Computed values

Task: estimate the DFT-PBEsol result for a (001) thin film of yttrium hypocarbide (about 8 Å thick, with Sc for the outermost Y).
Answer: E_vac − EF 2.93 eV